DFT results

lithium lanthanum iron oxide LiLa2FeO6 [No. 148], Br_Li, site fraction 1/4 | CAM-B3LYP (remark: not the ground state; doubtful) | computed widest gap near the Fermi level: 4.628 eV
vanadium monoselenide [No. 63], Mo_V, site fraction 1/16 | PBEsol | net spin moment of the cell: 1 μB | largest spin moment on one atom: 2.003 μB
Ba2Zn7Al [P-4m2] | r²SCAN+SOC | density of states within about 0.4 eV of the Fermi level: 0.566 states/eV per atom
LaScSe2 [R-3m], (11-20) surface, 15.9 Å film | HSE06 | computed band gap: 0.00 eV
ordered Hf0.25Zr0.75O2 [No. 21], Hf_i⁰, 36-atom cell, chemical potentials of the pure elements | MACE-MPA-0 (machine-learned potential) (remark: doubtful: a label or description may not fit the structure that was computed) | formation energy: 1.50 eV
RuPS [P21/c] | HISS+SOC | computed band gap: 1.61 eV
lithium niobium oxide Li7NbO6 [No. 146] | r2SCAN | lattice constant a: 5.510 Å | lattice constant c: 14.56 Å
Mg2CdZnO4 [P-4m2], neutral Zn vacancy, 32-atom cell | PBEsol+SOC | net spin moment of the cell: 1.997 μB | largest spin moment on one atom: 0.378 μB | largest orbital moment on one atom, in size: 0.001 μB
TiMo3Ge8 [Pm] | r2SCAN | volume: 15.9 Å³/atom
TlAlI4 [P21/c], neutral I vacancy (site 1 of 4), 24-atom cell | PBEsol | net spin moment of the cell: 1 μB | largest spin moment on one atom: 0.286 μB
LaPdSn [Pnma], (001) surface, 4.0 Å film | HSE06 | computed band gap: 0.00 eV
Zr6GaAl [P-6m2], neutral Al-on-Ga antisite, 48-atom cell, from the pure elements | r2SCAN | formation energy: 0.10 eV
zirconium molybdenum oxide ZrMoO4 [No. 65], (100) facet, film thickness 6.7 Å | r2SCAN | magnetic moment: 0.33 μB/atom
GeBiTe3 [No. 11] | HSE06 (remark: doubtful: it includes the strain energy of another functional's geometry) | formation energy: -0.08 eV/atom
ordered Sc0.4Ga0.2Al0.4N [No. 166], In_Ga, site fraction 1/4 | HSE06 | substitution energy: 1.54 eV
Pd3Tl2S2 [R-3m], neutral S-on-Tl antisite (6-fold site), 28-atom cell, from the pure elements | LDA (remark: doubtful: it includes the strain energy of another functional's geometry) | formation energy: 1.11 eV